At the DFT (PBE) level, Mn2AlO4 in Imma (+1.5% biaxial strain in the (001) plane) shows a total energy per atom referenced to zero strain of 3.656 meV atom⁻¹ and an average in-plane stress (tensile positive) of 3.619 GPa.
At the rigid-ion Morse (force field) level, SnGeO4 in P2/c (-1% biaxial strain in the (001) plane) shows a total energy per atom referenced to zero strain of 2.968 meV atom⁻¹ and an average in-plane stress (tensile positive) of -4.597 GPa.
At the PET-OMat-S (machine-learned potential) level, ordered Sn₀.₂₅Ge₀.₇₅O₂ in Cmmm (uniaxially strained by -2.4% along [010]) shows a total energy per atom referenced to zero strain of 7.185 meV atom⁻¹ and a uniaxial tensile stress (negative in compression) of -9.437 GPa.
According to MACE-MPA-0 (machine-learned potential), ordered In₀.₅Al₀.₅N in Pna2₁ (uniaxially strained by -1% along [010]) has a total energy per atom referenced to zero strain of 0.807 meV atom⁻¹ and a uniaxial tensile stress (negative in compression) of -2.001 GPa.
According to DFT-LDA, S2 W1 in P6₃/mmc (+2% biaxial strain parallel to (0001), zero out-of-plane strain) has a total energy per atom referenced to zero strain of 13.02 meV atom⁻¹ and an average in-plane stress (tensile positive) of 5.882 GPa.
According to MACE-MPA-0 (machine-learned potential), C1 Ce1 Mo2 Si2 in P4/mmm (+1.5% biaxial strain parallel to (110), zero out-of-plane strain) has a total energy per atom referenced to zero strain of 8.345 meV atom⁻¹ and an average in-plane stress (tensile positive) of 5.323 GPa.
At the CHGNet 0.3.0 (machine-learned potential) level, Ge2TeSe in R3m (-3% biaxial strain in the (0001) plane, other dimensions held) shows a total energy per atom referenced to zero strain of 8.892 meV atom⁻¹ and an average in-plane stress (tensile positive) of -2.133 GPa.
At the DFT (PBE) level, Bi2 Rb1 in Fd-3m (ε_biax = +2% in the (001) plane) shows a total energy per atom referenced to zero strain of 1.684 meV atom⁻¹ and an average in-plane stress (tensile positive) of 0.522 GPa.
At the MACE-MPA-0 (machine-learned potential) level, O6 Si2 Sn1 in C2 (ε_biax = +1.2% in the (010) plane) shows a total energy per atom referenced to zero strain of 1.220 meV atom⁻¹ and an average in-plane stress (tensile positive) of 1.068 GPa.
According to DFT (PBEsol), Al2 C3 Nb5 in R-3m (ε_biax = +0.75% in the (0001) plane) (remark: doubtful) has a total energy per atom referenced to zero strain of 1.826 meV atom⁻¹.
According to PBE+D3(BJ), Cl1 Hf1 N1 in R-3m (ε_biax = +2.4% in the (0001) plane) has a total energy per atom referenced to zero strain of 14.47 meV atom⁻¹ and an average in-plane stress (tensile positive) of 5.445 GPa.
According to DFT (PBEsol), TiO₂-II (ε_biax = -0.5% in the (010) plane) has a total energy per atom referenced to zero strain of 0.658 meV atom⁻¹ and an average in-plane stress (tensile positive) of -1.797 GPa.
According to MEAM (force field), zinc-blende SiC (uniaxially strained by -1.5% along [001]) has a total energy per atom referenced to zero strain of 2.311 meV atom⁻¹ and a uniaxial tensile stress (negative in compression) of -4.736 GPa.
According to PET-OMat-S (machine-learned potential), RbAu in Pm-3m (+2.25% biaxial strain in the (001) plane) has a total energy per atom referenced to zero strain of 2.764 meV atom⁻¹ and an average in-plane stress (tensile positive) of 0.527 GPa.
At the PET-OMat-S (machine-learned potential) level, Pd1 Sn4 in Ccce (-2.25% biaxial strain parallel to (100), zero out-of-plane strain) shows a total energy per atom referenced to zero strain of 10.79 meV atom⁻¹ and an average in-plane stress (tensile positive) of -3.168 GPa.
At the PET-OMat-S (machine-learned potential) level, As1 Te1 in Fm-3m (ε_biax = -0.5% in the (111) plane) shows a total energy per atom referenced to zero strain of 0.244 meV atom⁻¹ and an average in-plane stress (tensile positive) of -0.266 GPa.
At the MACE-MPA-0 (machine-learned potential) level, As2 Ga2 In1 Sb1 in P3m1 (ε_biax = +4.5% in the (0001) plane) shows a total energy per atom referenced to zero strain of 34.48 meV atom⁻¹ and an average in-plane stress (tensile positive) of 4.164 GPa.
At the DFT (PBE) level, a sheet of TaRe2S5Se (+2.4% uniaxial strain in its plane, at right angles to a shortest lattice vector) shows a total energy per atom referenced to zero strain of 4.856 meV atom⁻¹ and an in-plane uniaxial stress (+ tensile, − compressive) of 2.118 N/m.
At the DFT (PBE) level, YLuSi2O7 in C2 (+1.6% biaxial strain in the (001) plane, other dimensions held) shows a total energy per atom referenced to zero strain of 6.136 meV atom⁻¹ and an average in-plane stress (tensile positive) of 4.917 GPa.
According to r2SCAN meta-GGA, V1 W1 in Cmmm (ε_biax = +2% in the (001) plane) (remark: doubtful: it includes the strain energy of another functional's geometry) has a total energy per atom referenced to zero strain of 2.636 meV atom⁻¹.
According to PET-OMat-S (machine-learned potential), TbAg2Ga in Fm-3m (-0.8% uniaxial strain along [001]) has a total energy per atom referenced to zero strain of 0.058 meV atom⁻¹ and a uniaxial tensile stress (negative in compression) of -0.116 GPa.
At the MACE-MPA-0 (machine-learned potential) level, t-HfO₂ (ε_biax = -2% in the (110) plane) shows a total energy per atom referenced to zero strain of 12.08 meV atom⁻¹ and an average in-plane stress (tensile positive) of -9.140 GPa.
At the rigid-ion Morse (force field) level, Ba2 O9 Sr1 Ti3 in P3m1 (ε_biax = +0.75% in the (001) plane) (remark: doubtful) shows a total energy per atom referenced to zero strain of 1.589 meV atom⁻¹ and an average in-plane stress (tensile positive) of 2.699 GPa.
At the EAM (force field) level, Co1 Fe2 Pd1 in P4/mmm (+1.6% strain along the [100] axis, no transverse cell relaxation) shows a total energy per atom referenced to zero strain of 2.131 meV atom⁻¹ and a uniaxial tensile stress (negative in compression) of 3.386 GPa.